Calculated properties

Calculations on Sc3PbC [Pm-3m] (r2SCAN structure) with r2SCAN with spin–orbit coupling + Boltzmann transport with a constant relaxation time (remark: the same calculation in r2SCAN missed its lab check on Hall coefficients for a constant mean free path) yield an ordinary Hall coefficient R_0 in the weak-field limit at 295 K (negative for electron-like carriers) of -4.30 ×10⁻¹⁰ m³/C. Calculations on Mg3Ir [P63/mmc] (r2SCAN structure) with LAK + Boltzmann transport with a constant relaxation time (remark: the same calculation in r2SCAN missed its lab check on Hall coefficients for a constant mean free path) yield a weak-field ordinary Hall coefficient at 295 K with the magnetic field along the a axis of 2.04 ×10⁻¹⁰ m³/C, an ordinary weak-field Hall coefficient at 295 K with the field along the c axis (negative for electron-like carriers) of 4.62 ×10⁻¹⁰ m³/C and an ordinary Hall effect (OHE) coefficient averaged over orientations at 295 K (weak field, negative for electrons) of 2.90 ×10⁻¹⁰ m³/C. With PBEsol + Boltzmann transport with a constant mean free path, we obtain for orthorhombic YNiGa4 [Cmcm, no. 63] (after r2SCAN structural relaxation, unit cell with a < c < b) (remark: the same calculation in r2SCAN missed its lab check) a weak-field ordinary Hall coefficient at 295 K with the magnetic field along the a axis of 0.427 ×10⁻¹⁰ m³/C, an ordinary low-field Hall coefficient R_H for B ∥ b at 295 K (negative for electrons) of 3.00 ×10⁻¹⁰ m³/C, an ordinary weak-field Hall coefficient at 295 K with the field along the c axis (negative for electron-like carriers) of 3.12 ×10⁻¹⁰ m³/C and an ordinary Hall effect (OHE) coefficient averaged over orientations at 295 K (weak field, negative for electrons) of 2.18 ×10⁻¹⁰ m³/C. With PBEsol + Boltzmann transport with a constant mean free path, we obtain for vulcanite CuTe [Pmmn] (r2SCAN structure, axes a < b < c) (remark: the same calculation in r2SCAN missed its lab check; without dispersion, so weakly bound layers or chains may lie too far apart; the lattice has imaginary phonons at 295 K in one or more functionals; so anisotropic that a polycrystal's value can lie far from the mean; numerically unsure, as it hardly conducts in one direction) a weak-field ordinary Hall coefficient at 295 K with the magnetic field along the a axis of -2.01 ×10⁻¹⁰ m³/C, an ordinary low-field Hall coefficient R_H for B ∥ b at 295 K (negative for electrons) of -4.00 ×10⁻¹⁰ m³/C, an ordinary weak-field Hall coefficient at 295 K with the field along the c axis (negative for electron-like carriers) of 1.04 ×10⁻¹⁰ m³/C and an ordinary Hall effect (OHE) coefficient averaged over orientations at 295 K (weak field, negative for electrons) of -1.66 ×10⁻¹⁰ m³/C. Calculations on orthorhombic Ru2Si [Pnma, no. 62] (r2SCAN cell and atomic positions, with c > a > b) with PBEsol + Boltzmann transport with a constant relaxation time (remark: the same calculation in r2SCAN missed its lab check on Hall coefficients for a constant mean free path; a component's sign depends on the scattering that is assumed) yield a weak-field ordinary Hall coefficient at 295 K with the magnetic field along the a axis of 3.30 ×10⁻¹⁰ m³/C, an ordinary low-field Hall coefficient R_H for B ∥ b at 295 K (negative for electrons) of 1.18 ×10⁻¹⁰ m³/C, an ordinary weak-field Hall coefficient at 295 K with the field along the c axis (negative for electron-like carriers) of 0.526 ×10⁻¹⁰ m³/C and an ordinary Hall effect (OHE) coefficient averaged over orientations at 295 K (weak field, negative for electrons) of 1.67 ×10⁻¹⁰ m³/C. Calculations on LuNi2Ge2 [I4/mmm] (r2SCAN structure) with r2SCAN with spin–orbit coupling + Boltzmann transport with a constant relaxation time (remark: the same calculation in r2SCAN missed its lab check on Hall coefficients for a constant mean free path; the mean Hall coefficient's sign depends on the scattering that is assumed) yield a weak-field ordinary Hall coefficient at 295 K with the magnetic field along the a axis of 1.83 ×10⁻¹⁰ m³/C, an ordinary weak-field Hall coefficient at 295 K with the field along the c axis (negative for electron-like carriers) of -1.08 ×10⁻¹⁰ m³/C and an ordinary Hall effect (OHE) coefficient averaged over orientations at 295 K (weak field, negative for electrons) of 0.864 ×10⁻¹⁰ m³/C. Calculations on gamma-titanium monohydride [P42/mmc, no. 131] (r2SCAN-optimized geometry) with LAK + Boltzmann transport with a constant relaxation time (remark: the same calculation in r2SCAN missed its lab check on Hall coefficients for a constant mean free path; the lattice has imaginary phonons at 295 K in one or more functionals; a component's sign depends on the scattering that is assumed; so anisotropic that a polycrystal's value can lie far from the mean) yield a weak-field ordinary Hall coefficient at 295 K with the magnetic field along the a axis of 0.362 ×10⁻¹⁰ m³/C, an ordinary weak-field Hall coefficient at 295 K with the field along the c axis (negative for electron-like carriers) of 2.73 ×10⁻¹⁰ m³/C and an ordinary Hall effect (OHE) coefficient averaged over orientations at 295 K (weak field, negative for electrons) of 1.15 ×10⁻¹⁰ m³/C. Calculations on NbNiSi [Pnma] (r2SCAN structure, axes b < a < c) with PBEsol + Boltzmann transport with a constant relaxation time (remark: the same calculation in r2SCAN missed its lab check on Hall coefficients for a constant mean free path; a component's sign depends on the scattering that is assumed) yield a weak-field ordinary Hall coefficient at 295 K with the magnetic field along the a axis of -3.56 ×10⁻¹⁰ m³/C, an ordinary low-field Hall coefficient R_H for B ∥ b at 295 K (negative for electrons) of -2.11 ×10⁻¹⁰ m³/C, an ordinary weak-field Hall coefficient at 295 K with the field along the c axis (negative for electron-like carriers) of -5.81 ×10⁻¹⁰ m³/C and an ordinary Hall effect (OHE) coefficient averaged over orientations at 295 K (weak field, negative for electrons) of -3.83 ×10⁻¹⁰ m³/C. With PBEsol + Boltzmann transport with a constant mean free path, we obtain for MnP-type palladium monogermanide [Pnma, no. 62] (r2SCAN cell and atomic positions, with c > a > b) (remark: the same calculation in r2SCAN missed its lab check; a component's sign depends on the scattering that is assumed) a weak-field ordinary Hall coefficient at 295 K with the magnetic field along the a axis of -0.657 ×10⁻¹⁰ m³/C, an ordinary low-field Hall coefficient R_H for B ∥ b at 295 K (negative for electrons) of -2.80 ×10⁻¹⁰ m³/C, an ordinary weak-field Hall coefficient at 295 K with the field along the c axis (negative for electron-like carriers) of -0.115 ×10⁻¹⁰ m³/C and an ordinary Hall effect (OHE) coefficient averaged over orientations at 295 K (weak field, negative for electrons) of -1.19 ×10⁻¹⁰ m³/C. With PBEsol + Boltzmann transport with a constant relaxation time, we obtain for hexagonal LiC6 [P6/mmm, no. 191] (r2SCAN-optimized geometry) (remark: the same calculation in r2SCAN missed its lab check on Hall coefficients for a constant mean free path; so anisotropic that a polycrystal's value can lie far from the mean) a weak-field ordinary Hall coefficient at 295 K with the magnetic field along the a axis of -2.71 ×10⁻¹⁰ m³/C, an ordinary weak-field Hall coefficient at 295 K with the field along the c axis (negative for electron-like carriers) of 0.562 ×10⁻¹⁰ m³/C and an ordinary Hall effect (OHE) coefficient averaged over orientations at 295 K (weak field, negative for electrons) of -1.62 ×10⁻¹⁰ m³/C. With HSE06 + Boltzmann transport with a constant relaxation time, we obtain for orthorhombic RuAl6 [Cmcm, no. 63] (r2SCAN cell and atomic positions, with c > a > b) (remark: the same calculation in r2SCAN missed its lab check on Hall coefficients for a constant mean free path; a component's sign depends on the scattering that is assumed; so anisotropic that a polycrystal's value can lie far from the mean) a weak-field ordinary Hall coefficient at 295 K with the magnetic field along the a axis of 0.530 ×10⁻¹⁰ m³/C, an ordinary low-field Hall coefficient R_H for B ∥ b at 295 K (negative for electrons) of 8.53 ×10⁻¹⁰ m³/C, an ordinary weak-field Hall coefficient at 295 K with the field along the c axis (negative for electron-like carriers) of 21.8 ×10⁻¹⁰ m³/C and an ordinary Hall effect (OHE) coefficient averaged over orientations at 295 K (weak field, negative for electrons) of 10.3 ×10⁻¹⁰ m³/C. With PBEsol + Boltzmann transport with a constant mean free path, we obtain for cubic palladium triphosphide [Im-3, no. 204] (r2SCAN-optimized geometry) (remark: the same calculation in r2SCAN missed its lab check) an ordinary Hall coefficient R_0 in the weak-field limit at 295 K (negative for electron-like carriers) of 3.78 ×10⁻¹⁰ m³/C.